First-principles data

When orthorhombic TaCoTe5 in Cmcm is calculated with rVV10, the cell volume per atom is 27.2 A^3/atom.
We ran r2SCAN+D3(BJ) on trigonal Hf3PtSe8 in P-3m1 and found that its cell parameter a is 3.732 Å, its c-axis lattice parameter is 24.09 Å, its mass density is 7.785 g/cm3, its average nearest-neighbour interatomic distance is 2.623 Å, its shortest bond length from Hf to its first coordination sphere is 2.660 Å and its maximum distance from Hf to its first-shell neighbors is 2.660 Å.
We ran HISS on RuAl2 in Fddd and found that its bulk modulus K is 198 GPa.
When orthorhombic Sr2Cu2O5 in Pbam (uniaxial strain ε = -2% along [001]) is calculated with HSE06 hybrid DFT, the E_strain is 3.260 meV per atom and the uniaxial stress (tension positive) is -4.289 GPa.
When tetragonal RbKH2I4 in I422 (uniaxial strain ε = -1.5% along [100]) is calculated with DFT (PBEsol), the cell volume per atom is 34.8 A^3/atom.
We ran DFT (PBEsol) on tetragonal Ti3MnPd4 in P4/mmm ((001) in-plane biaxial strain of -0.8%) and found that its electronic density of states near the Fermi level (within about 0.2 eV) is 0.622 states/eV per atom, its E_strain is 0.873 meV per atom and its average in-plane stress (tensile positive) is -1.228 GPa.
We ran DFT-LDA on CuAu-I-type MnPt (remark: doubtful: it includes the strain energy of another functional's geometry) and found that its enthalpy of formation is -0.12 eV per atom.
When rhombohedral RuZrNbN2 in R3m (uniaxial strain ε = -1% along [0001]) is calculated with AM05, the electronic density of states near the Fermi level (within about 0.2 eV) is 0.578 states/eV per atom.
We ran DFT (PBEsol) on trigonal NbHf2SiC4 in P3m1 and found that its electronic density of states near the Fermi level (within about 0.2 eV) is 0.407 states/eV per atom.
When V8W in I4/mmm is calculated with PET-OMAD-S (machine-learned potential), the bulk modulus K is 176 GPa.
When CaOF in C2/m (+2.4% biaxial strain in the (001) plane) is calculated with HSE06 hybrid DFT, the cell volume per atom is 13.5 A^3/atom.
When CsHg2GaTe4 in I222 is calculated with HSE06 hybrid DFT, the cell volume per atom is 41.1 A^3/atom.